DFT results

Within r2SCAN+U, a configurationally random alloy of Ta$_{2}$V$_{0.667}$Mg$_{0.333}$O$_{6}$ in P4$_{2}$/mnm is found to have an E$_{f}$ of -3.10 eV atom⁻¹.

Sn$_{2}$MoO$_{6}$ in P4$_{2}$/mnm was studied in r2SCAN+U, where its E$_{f}$ equals -1.98 eV atom⁻¹.

Within r2SCAN+U, MgTi$_{2}$O$_{4}$ in I4$_{1}$/a is found to have an E$_{f}$ of -3.13 eV atom⁻¹.

Within r2SCAN, a configurationally random alloy of Hf$_{0.75}$Zr$_{0.25}$B$_{2}$ in P6/mmm is found to have an E$_{f}$ of -1.07 eV atom⁻¹.

Within r2SCAN, a random alloy of Cu2MgSiSe0.417S3.583 in Pmn21 is found to have an E$_{f}$ of -0.82 eV atom⁻¹.

SrTiVO$_{5}$ in C2/c was studied in r2SCAN, where its E$_{f}$ equals -3.11 eV atom⁻¹.

Pm$_{3}$SmO$_{6}$ in R$\bar{3}$ was studied in r2SCAN, where its E$_{f}$ equals -3.67 eV atom⁻¹.

Within r2SCAN+rVV10, ordered Sn$_{0.75}$Ge$_{0.25}$Te in P4/mmm is found to have an E$_{f}$ of -0.20 eV atom⁻¹.

Within r2SCAN+rVV10, BaBiBSe4 in C2/m is found to have an E$_{f}$ of -0.93 eV atom⁻¹.

Within r2SCAN, a configurationally random alloy of NbCrAlC in P6$_{3}$/mmc is found to have an E$_{f}$ of -0.30 eV atom⁻¹.

Within r2SCAN, a random alloy of Y3.75Sc1.25Ge3 in P63/mcm is found to have an E$_{f}$ of -0.90 eV atom⁻¹.

Within r2SCAN+rVV10, zinc-blende HgS is found to have an E$_{f}$ of -0.20 eV atom⁻¹. When it is measured, the formation enthalpy is -53.6 kJ/mol (metacinnabar, 298.15 K).